Simulation summary

At the r²SCAN+rVV10 level, (cyclopentadienyl)tris(dimethylamido)hafnium adsorbed on TiN(111) surface with 1 ML of F at the lattice positions of the next N layer (0.93 nm² cell) shows a μ_cell(after adsorption) − μ_cell(before adsorption), positive for the positive end outward of 0.04 e Å, a Δφ on adsorption of -0.07 eV, a zero-point energy correction to the adsorption energy of 0.03 eV and an adsorption entropy from harmonic vibrational frequencies at 250 °C and 1 bar of -210 J/(mol K). At the rev-vdW-DF2//r²SCAN+rVV10 level, tetrakis(dimethylamido)hafnium adsorbed on a full inhibitor layer of octylphosphonic acid (bound by OctPO3H2 → PC8H18O3* + ½ H2; 5.4 per nm²) on clean (111) facet of Cu (1.48 nm² cell) (remark: not checked against measurements) shows an adsorption energy for molecular (undissociated) adsorption, negative if favorable of -0.47 eV. According to rev-vdW-DF2//r²SCAN+rVV10, the reaction Mo(PhEt)2 → C16H19Mo* + H* (by C-H scission; Mo(PhEt)2 = bis(ethylbenzene)molybdenum) at a full inhibitor layer of butanethiol (bound by BuSH → C4H9S* + ½ H2; 6.1 per nm²), less one molecule per cell, on clean (110) facet of W (1.48 nm² cell) (remark: not checked against measurements; a structure isn't fully relaxed; an unconfirmed saddle; the reference layer relaxed to a lower form) has an ETS − E(separated reactants) of 1.38 eV and an inhibitor-induced shift in transition-state energy (inhibited minus uninhibited surface, each at its best site) of 4.63 eV. According to HSE06-D3(BJ)//r²SCAN+rVV10, MoCl5 adsorbed on a full inhibitor layer of butylphosphonic acid (bound by BuPO3H2 + OH* → PC4H10O3* + H2O; 4.5 per nm²) on hydroxylated m-ZrO2(-111) surface (4.5 bridging OH/nm²) (1.33 nm² cell) (remark: not checked against measurements; the reference layer relaxed to a lower form) has an adsorption energy for molecular (undissociated) adsorption, negative if favorable of -0.77 eV.